DFT results

formula & symmetry & system & functional & ε(+/0) − E$_{v}$ [eV] & E$_{c}$ − ε(+/0) [eV] \\
\hline
rutile ZnF2 & P42/mnm & interstitial Li & DD-RSH-CAM & 10.17 & 0.11 \\